DFT results

Task: estimate the ωB97M-V//ωB97X-D3(BJ) result for the gas-phase dissociation Ir(MeCp)(chd)⁻ (rearranged) → Ir(chd)⁻ + MeCp (chd: 1,3-cyclohexadiene) (remark: not checked against measurements; the ion is at best metastable).
Answer: energy of dissociation at 0 K 4.06 eV

Task: estimate the r2SCAN+rVV10 result for tetragonal (P42/nmc) ZrO2 with Ba on 3.12% of the cation sites and compensating vacancies on 1.56% of the O sites (clamped to the polar phase's (001) plane at -2% biaxial strain, in its own lowest orientation, one quasi-random Zr31BaO63 cell).
Answer: CN_eff(Ba) 7.4, average bond length l_av of Ba 2.577 angstrom, CN_eff(Zr) 6.5, average bond length l_av of Zr 2.139 angstrom, CN_eff(O) 3.2 and average bond length l_av of O 2.143 angstrom

Q: What does r2SCAN meta-GGA give for an O atom (bonded to 1 In, 1 Ga and 1 Zn; 2.56 Å from the defect) at interstitial H (charge -1; as H on metal; nearest metals Zn at 1.7 Å, Zn at 1.7 Å, In at 2.5 Å, Ga at 3.0 Å and Zn at 3.2 Å) in amorphous In-Ga-Zn oxide (In:Ga:Zn = 2:1:1) (remark: not checked against measurements; a learned potential made the glass; usually not the lowest form at this charge; without the cell's charged background, about 0.2 eV higher per unit of positive charge; with the core hole its sign may differ)?
A: The initial-state oxygen 1s core-electron binding energy minus its mean value in the film without defects is -0.37 eV and the defect-induced initial-state shift in the O 1s binding energy of the same atom is -0.21 eV.

Q: What does ωB97M-V//PBE0-D3(BJ) give for the gas-phase reaction CuCl(CO) → CuCl + CO (remark: this method missed its lab check; unsure, as CCSD(T) disagrees)?
A: The bond-breaking enthalpy at 298 K is 153.2 kJ/mol, the reaction Gibbs free energy at 298 K and 1 bar is 110 kJ/mol, the reaction Gibbs free energy at 500 K and 1 bar is 80 kJ/mol and the reaction Gibbs free energy at 700 K and 1 bar is 50 kJ/mol.

Q: What does HSE06 on r2SCAN geometries give for an O atom (bonded to 1 In and 2 Zn; 3.29 Å from the defect) at interstitial H (charge -1; as H on metal; nearest metals In at 1.7 Å, Zn at 2.8 Å, Ga at 3.6 Å and Ga at 3.8 Å) in low-density a-InGaZnO4 model with ρ = 4.75 g·cm⁻³ (remark: such values missed their lab check; a learned potential made the glass; usually not the lowest form at this charge)?
A: The ¹⁷O quadrupole coupling constant (C_Q) is 4.74 MHz.

Task: estimate the PBE0-D3(BJ)//ωB97X-D3(BJ) result for the dissociation of SeOF into SeF and O in the gas phase (remark: not checked against measurements).
Answer: bond dissociation energy (BDE) at 0 K 4.35 eV

Q: What does r2SCAN+rVV10 give for the reaction O-H* + Mo(C6H6)2 → O-Mo(C6H6)(C6H6·H)* on a-SiO2 slab with 4.1 surface OH per nm² (1.45 nm² supercell) (remark: this method missed its lab check on barriers; a lower path may exist; a structure isn't fully relaxed; one patch of a glass that a learned potential made; the slab has a lower form)?
A: The transition-state energy relative to the separated reactants is 0.00 eV.

Task: estimate the transition-state theory on optB88-vdW//r2SCAN+rVV10 result for the reaction Ru(chd)(CO)3 → Ru(chd)(CO)2* + CO (Ru(chd)(CO)3 = tricarbonyl(1,3-cyclohexadiene)ruthenium) on a-Ta2O5 slab with 4.7 surface OH per nm² (1.27 nm² supercell, gas pressure 10 Pa) (remark: r2SCAN+rVV10 missed its lab check on sticking probabilities; a lower path may exist; one patch of a glass that a learned potential made; the slab has a lower form).
Answer: Arrhenius activation energy for reaction from the adsorbed state (250 °C) 1.53 eV, log10 of the rate constant from the adsorbed state in s⁻¹ at 250 °C -1.7, log10(k_−1/s⁻¹) for the reverse step at 250 °C 10.4 and log10 of the reaction probability per impingement at T = 250 °C -9.0

Task: estimate the harmonic transition-state theory on rev-vdW-DF2 result for the reaction NH3* + I* → NH2* + HI* on Ru/Si-terminated CsCl-type RuSi(110) (remark: this method missed its lab check on barriers).
Answer: log10 of the forward rate coefficient in s⁻¹ per surface site at 200 °C, for unit coverages of the reactants -6.4, log10 of the forward rate coefficient in s⁻¹ per surface site at 300 °C, for unit coverages of the reactants -3.2, log10 of the forward rate coefficient in s⁻¹ per surface site at 400 °C, for unit coverages of the reactants -1.0 and common logarithm of the rate constant of the back reaction in s⁻¹ per site, at 300 °C and unit coverages 11.3

Task: estimate the scalar-relativistic PBE0 result for a two-atom system of uncharged H and Xe in free space (lowest-energy state found, with respect to the isolated atoms) (remark: not checked against measurements).
Answer: interatomic potential at 1.2 Å 7.258 eV, interatomic potential at 1.3 Å 5.077 eV, interatomic potential at 1.4 Å 3.612 eV, interatomic potential at 1.5 Å 2.609 eV, interatomic potential at 1.6 Å 1.907 eV and interatomic potential at 1.8 Å 1.047 eV

Task: estimate the r2SCAN meta-GGA result for the point defect Zr_Ga in GaP.
Answer: Bader charge on Zr for defect charge state q = +1 1.87 e, Bader charge on Zr for defect charge state q = 0 1.67 e and Bader charge on Zr for defect charge state q = -1 1.49 e

Task: estimate the LAK on r2SCAN geometries result for an O atom (bonded to 1 In, 1 Ga and 1 Zn at 1.82 to 2.15 Å) in a-In–Ga–Zn–O with cation ratio In:Ga:Zn = 2:1:2 (quenched structure 4, no defects) (remark: such values missed their lab check; a learned potential made the glass).
Answer: ¹⁷O quadrupole coupling constant (C_Q) 5.64 MHz